Computed values

Task: estimate the hybrid DFT (HSE06) result for Se on O's site in monoclinic HfO2 [P21/c] (charge +3, spin 1/2, on the O site with 3 Hf at a mean 2.08 Å, about C1 symmetry, nucleus: O with 4 Hf at 2.12 to 2.39 Å, 3.14 Å from the atom with the most spin) (remark: this charge is never the stable one).
Answer: isotropic ¹⁷O hyperfine coupling a -6.60 MHz, axial ¹⁷O hyperfine coupling b (A∥ = a + 2b) -4.35 MHz, quadrupole coupling eQVzz/h of ¹⁷O -0.71 MHz, field-gradient asymmetry η 0.77, net spin on the atom (in its Voronoi cell) 0.033 electrons and net s spin on the atom (in its PAW sphere) 0.001 electrons